DFT results

Task: estimate the r2SCAN+rVV10 result for ScPdAs (space group P63mc).
Answer: mass density 7.15 g/cm^3, energy of cohesion 5.05 eV/atom and total density of states (TDOS) at EF 0.041 per eV per atom

Task: estimate the r2SCAN result for filled skutterudite Ru₄LaP₁₂.
Answer: mass density 5.75 g/cm^3, formation energy ΔEcp relative to the most competing phases -9 meV per atom, energy of cohesion 4.88 eV/atom and total density of states (TDOS) at EF 0.26 per eV per atom

Q: What does vdW-DF-cx give for orthorhombic YGe₃ (space group #63)?
A: The mass density is 6.32 g/cm^3 and the total density of states (TDOS) at EF is 0.31 per eV per atom.

Q: What does r2SCAN+rVV10 give for orthorhombic Au₂AgI₃ (space group #20)?
A: The mass density is 7.43 g/cm^3 and the energy of cohesion is 2.58 eV/atom.

Q: What does r2SCAN give for CsRuPt3P2 (space group I4/mmm)?
A: The mass density is 10.12 g/cm^3, the formation energy ΔEcp relative to the most competing phases is 74 meV per atom, the energy of cohesion is 4.92 eV/atom and the total density of states (TDOS) at EF is 0.56 per eV per atom.

Q: What does r2SCAN give for rhombohedral NaHSe (space group #160)?
A: The mass density is 2.95 g/cm^3, the formation energy ΔEcp relative to the most competing phases is -41 meV per atom and the energy of cohesion is 2.69 eV/atom.

Q: What does r2SCAN give for orthorhombic Ga₂Rh₂Sr (space group #70)?
A: The mass density is 7.06 g/cm^3, the formation energy ΔEcp relative to the most competing phases is -54 meV per atom, the energy of cohesion is 4.44 eV/atom and the total density of states (TDOS) at EF is 0.02 per eV per atom.

Task: estimate the r2SCAN result for monoclinic MoInCuO₅ (space group #5).
Answer: mass density 5.19 g/cm^3, formation energy ΔEcp relative to the most competing phases 170 meV per atom and energy of cohesion 4.83 eV/atom